Computed values

1. AlN (No. 186), ordered alloy formed by replacing 1 out of every 8 Al atoms with Ge, wurtzite structure, neutral Al7GeN8 cell of symmetry P3m1: DFT (r2SCAN) (remark: good to about 1 Å³) volume difference from the pure host crystal per germanium atom 6.0 Å3